DFT results

According to r2SCAN meta-GGA, YbBeH4 (C2/c) has a Re(ε) at 633 nm of 3.9 and an ε_2 at 633 nm of 2.8.

At the r2SCAN meta-GGA level, Ni4Ge3As9 (Cm) shows an average volume per atom of 17.8 Å3/atom.

According to r2SCAN meta-GGA, ordered Cs0.5Rb0.5Au (Amm2) has an E_above_hull of 6 meV per atom, an atomisation energy per atom of 2.41 eV/atom, a theoretical density of 6.65 g/cc and an E_form (SOC) of -0.300 eV/atom.

At the r²SCAN+rVV10 level, C8H8Cl2N4 (P-1) shows a shear elastic modulus of 6.4 GPa, a modulus of elasticity of 16.4 GPa, a Poisson coefficient of 0.29, a theoretical density of 1.69 g/cc, a bulk modulus under hydrostatic loading of 12.6 GPa and a universal anisotropic index of 2.0.

At the r2SCAN meta-GGA level, LaIr4Zn (P-6m2) shows an ε_2 at 3 eV excluding the intraband (Drude) term of 19 and an ε_2 at 5 eV excluding the intraband (Drude) term of 7.7.

According to r2SCAN meta-GGA, Sc3MnGa2 (Cmmm) has a ⟨ε_2^inter⟩ (800–2500 nm) of 19.

At the r²SCAN+U level, TlMnCl3 (Pnma) shows a hole mass along the a-axis of 2.7 m_e, a hole eff. mass (c direction) of 2.8 m_e and a hole mass along the b-axis of 3.9 m_e.

According to r2SCAN meta-GGA, Sc3Zr5 (Pmm2) has a bulk modulus B_0 of 78 GPa.